Q: What does vdW-DF-cx give for ZrTeSe [P-3m1, no. 164] (on the lattice of PdTeSe)?
A: The density of states N(E) averaged over approximately E_F ± 0.4 eV is 0.394 states/eV per atom.

Q: What does PBEsol give for corundum-type vanadium trioxide [R-3c, no. 167]?
A: The density of states N(E) averaged over approximately E_F ± 0.2 eV is 0.304 states/eV per atom, the near-E_F spin polarization is 22.95 % and the largest single-site spin moment (m_max) is 1.018 μB.
Measurements on V2O3 (R-3c) find an ordered moment of 1.2 μB (for V).

Task: estimate the HSE06 result for ZnBiNO [P4/nmm, no. 129] (at 12 GPa).
Answer: strong-absorption onset (α = 10 μm⁻¹) 2.835 eV, optical reflectivity at a wavelength of 589 nm 29.20 %, n at 589 nm 3.350, extinction coefficient at 589 nm 0.062, n at 193 nm 2.255 and extinction coefficient at 193 nm 1.961

Task: estimate the HSE06 result for LiZn2AlSe4 [I-4].
Answer: electron band mass 0.19 m_0

Q: What does r²SCAN give for MoCrPt₆ [P4/mmm, no. 123] (+2% biaxial strain in the (100) plane)?
A: The magnetization M is 0.58 μ_B/atom.

Task: estimate the r²SCAN result for PtAgRu₆ [P2/m, no. 10] (on the lattice of CoAgRu6).
Answer: elastic Debye temperature θ_D 475.8 K

Q: What does LDA give for Cu₂ZnSi₂ [C2/m, no. 12] (+2% biaxial strain in the (001) plane, other dimensions held)?
A: The density of states N(E) averaged over approximately E_F ± 0.2 eV is 0.315 states/eV per atom.

Q: What does SevenNet-l3i5 (machine-learned potential) give for Hf₂Ge [I4/mcm, no. 140] (-1.6% biaxial strain in the (110) plane)?
A: The strain energy is 8.251 meV/atom and the mean in-plane stress (negative in compression) is -4.389 GPa.

Q: What does mBEEF give for Ta2IrAl3 [P63/mmc]?
A: The atomic volume is 14.9 Å3/atom.

Task: estimate the LDA result for SrSnCuSe₃ [P2₁/m, no. 11] (remark: doubtful: it includes the strain energy of another functional's geometry).
Answer: formation energy per atom -0.87 eV atom⁻¹

Task: estimate the PBEsol result for Rh7Cd [Fm-3m] (on the lattice of Rh7In).
Answer: density of states N(E) averaged over approximately E_F ± 0.2 eV 1.222 states/eV per atom

Task: estimate the PBEsol+D3 result for Cd₄ZnO₅ [R3m, no. 160].
Answer: formation energy per atom -1.22 eV atom⁻¹

Task: estimate the N12 result for Sc₃Se₂S₂ [C2/m, no. 12] (+2% uniaxial strain along [010]).
Answer: density of states N(E) averaged over approximately E_F ± 0.2 eV 0.470 states/eV per atom

Q: What does PBEsol give for Ni₃Sn [I4/mmm, no. 139]?
A: The length of lattice vector a is 3.752 Å, the c-axis lattice parameter is 7.072 Å, the mass density is 9.835 g/cm3 and the nearest-neighbor distance averaged over all atoms is 2.578 Å.

Q: What does rVV10 give for C₆H₁₅Cl₃CuN₂O [Pna2₁, no. 33] (at 0.5 GPa)?
A: The magnetization M is 0.04 μ_B/atom.

Task: estimate the MACE-MPA-0 (machine-learned potential) result for Co₃Fe₂Pt [P3m1, no. 156].
Answer: bulk modulus K 186 GPa

Q: What does PBEsol give for Ti₂FeCo₉ [P4/mmm, no. 123]?
A: The elastic stiffness c13 is 80.36 GPa, the elastic stiffness c33 is 206.9 GPa, the elastic stiffness c44 is 139.7 GPa, the largest single-site spin moment (m_max) is 2.421 μB, the ν_VRH is 0.169 and the polycrystalline longitudinal sound velocity is 5.433 km s⁻¹.

Task: estimate the r²SCAN result for NbWCN [Pm, no. 6] (-1.5% biaxial strain in the (001) plane).
Answer: atomic volume 12.6 Å3/atom

Q: What does PBEsol give for Cu₂MgCl₄ [Aem2, no. 39] (at 1 GPa)?
A: The electron band mass is 0.34 m_0.

Task: estimate the LDA result for C14 TiCr₂ [P6₃/mmc, no. 194].
Answer: density of states N(E) averaged over approximately E_F ± 0.4 eV 0.792 states/eV per atom

Q: What does PET-OMat-S (machine-learned potential) give for Zr₃Cr₂Cu [Cmmm, no. 65]?
A: The lowest zone-centre optic mode frequency (negative when imaginary) is 48.46 cm-1.

Task: estimate the vdW-DF3-opt1 result for CdHg₄Se₃STe [C222₁, no. 20].
Answer: computed VBM–CBM gap 0.00 eV

Task: estimate the PET-OMAD-S (machine-learned potential) result for Sr₃LaAg₄ [R-3m, no. 166].
Answer: lowest zone-centre optic mode frequency (negative when imaginary) 50.53 cm-1

Task: estimate the HSE06 result for Cd₅Zn₂STe₆ [Cm, no. 8].
Answer: computed VBM–CBM gap 1.56 eV